Computed values

Pca2₁ Hf0.5Zr0.5O2 with 6.25% Y on cation sites, compensated by vacancies on 1.56% of O sites, biaxially strained (+2%) (001) film, single Hf15Zr15Y2O63 SQS, coherent polarization reversal, O-crossing path through Pbcm (cation planes traversed) by r2SCAN+rVV10 => transition-state cell volume normalized per cation site 33.73 Å³, calculated energy band gap (at the transition state) 3.6 eV
h-BN-like bulk Al0.75Sc0.25N (layers kept flat) with 6.25% of the cations replaced by Ca and 2.08% of the N atoms removed for charge compensation, zero external stress, random alloy modelled by one Al33Sc12Ca3N47 SQS by r2SCAN+rVV10 => volume per cation 22.03 Å³, axial ratio c/a 1.249
vacancy-compensated 12.5 cation% La-doped ZrO2 in the polar Pca21 structure (3.12% of O sites vacant, layer-by-layer dopant filling of adjoining cation planes stacked along a), no external stress, supercell composition Zr28La4O62 by r2SCAN+rVV10 (remark: a more distorted form of the stress-free polar phase is lower) => volume per cation 35.13 Å³, average anion off-centering along the polar direction, relative to the fluorite sites 0.225 Å
tetragonal Hf0.5Zr0.5O2 in P42/nmc with Al at 6.25% and Y at 6.25% of the cation sites and O vacancies at 3.12% of the O sites for charge neutrality, zero external stress, random alloy modelled by one Hf14Zr14Al2Y2O62 SQS by r2SCAN+rVV10 (remark: the tetragonal cell is distorted, and is tetragonal only on average) => volume per cation 33.39 Å³